{"compound": "CdSSeZn", "space_group": "P-4m2, No. 115", "system": "2/2 SL", "method": "Stillinger-Weber (force field)", "volume [Å3/atom]": 23.8}
{"compound": "Ge2SSe2Sn2Te", "space_group": "Pm, No. 6", "system": "2/2 SL", "method": "rev-vdW-DF2", "average distance d_avg from S to the 3 nearest atoms [angstrom]": 2.595, "average distance d_avg from Te to the 3 nearest atoms [angstrom]": 2.875}